A 2D form of AlGaTeSe was studied in PET-OMAD-S (machine-learned potential) (remark: doubtful: the cell and its end members may not have kept one structure), where its enthalpy of mixing from the two-dimensional end members Al2TeSe and Ga2TeSe of the same structure type equals -3.459 meV/atom. A 2D form of Al3GaTe2Se2 was studied in PET-OMAD-S (machine-learned potential), where its enthalpy of mixing from the two-dimensional end members Al2TeSe and Ga2TeSe of the same structure type equals 9.487 meV/atom.